Computed values

PBEsol on rescaled r²SCAN geometries gives an unsupported (100) film with a thickness of 0.65 nm, made of TiSi in Pnma, orthorhombic (8-atomic-layer slab, both surfaces Ti-terminated, unrelaxed spacing of 0.86 Å to the subsurface Si layer, T = 300 K, transport along [001]) (remark: not checked against measurements; very sensitive to the Fermi level) a ballistic Landauer conductance per width of 0.822 G₀/nm, a specific ballistic conductance G_b/A of 0.0983 ×10¹⁵ S/m², a specific ballistic conductance (G/A) divided by its bulk value of 0.400 and a CRTA conductivity divided by the bulk value at identical τ of 0.166.
a collision-limit estimate on CCSD(T)//PBE0-D3(BJ) gives the gas-phase reaction Zn(CH2tBu)Cl → ZnCl + CH2tBu (remark: not checked against measurements) a log10 of the upper-bound first-order rate constant (s⁻¹) in the high-pressure limit at 200 °C of -16.4, a log10 of the upper-bound first-order rate constant (s⁻¹) in the high-pressure limit at 300 °C of -10.2 and a log10 of the upper-bound first-order rate constant (s⁻¹) in the high-pressure limit at 400 °C of -5.8.
RPBE predicts that rocksalt NbC in Fm3̄m, cubic (remark: not checked against measurements) has a S_F, summed over both spins of 42.1 Å⁻², an average carrier speed at the Fermi level of 8.04 ×10⁵ m/s and an electronic density of states at the Fermi energy, N(E_F) of 0.374 states/(eV atom).
harmonic transition-state theory on r²SCAN+rVV10//rev-vdW-DF2 predicts that the reaction Ti(NH)Cl3* → Ti(HCl)NCl2* on N/Ti-terminated TiN(100) (remark: the same calculation in rev-vdW-DF2 missed its lab check on barriers; a bond is so stretched that an adsorbate may be little more than its pieces) has a decadic logarithm of the backward rate coefficient in s⁻¹ at 300 °C of 11.5.